Simulation summary

At the r2SCAN level, Ag at the Σ9 (114)[1-10] symmetric tilt grain boundary in bcc Mo (substituting for Mo 1.3 Å from the boundary plane, one solute atom per 0.84 nm²) (remark: this method missed its lab check) shows a ΔE_seg (bulk Mo substitutional reference, negative = exothermic segregation) of -0.49 eV.